- CsMnAs in P4/nmm, neutral Mn antisite on the As site, calculated in a cell of 24 atoms: PBEsol (remark: doubtful: this method may have relaxed the cell to another structure than the given one) N(E) within ~0.4 eV of E<sub>F</sub> 0.609 states/eV per atom
- RhPt<sub>3</sub>Pd<sub>3</sub> in R-3, neutral Pd antisite on the Pt site, calculated in a cell of 28 atoms: PBEsol N(E) within ~0.4 eV of E<sub>F</sub> 1.606 states/eV per atom